Calculated properties

One impact of a neutral 5 eV O atom on bare monoclinic HfO2(-111) (incident along the normal, aimed at a point 0.1 Å from the highest Hf atom, on a line that passes 1.69 Å from O at the top and 0.10 Å from Hf 0.9 Å below the top, slab at 0 K) was studied in RPBE molecular dynamics (remark: not checked against measurements; one trajectory, not a mean), where its kinetic energy of the reflected O equals 1.55 eV and its share of its energy that the reflected O keeps equals 31.0 %.